Crystal, Method, Remark, Result
largely disordered MgRe on amorphous ZrO2 with 2 O/nm² between them, r²SCAN with HSE06 band edges, a learned potential made the glass; doubtful, hole Schottky barrier 4.355 eV
tetragonal MoO2 (100)/SrSb2O6 (10-11) stack, r²SCAN+rVV10, this method failed a lab check: work of separation, interfacial work of separation 1.30 J/m^2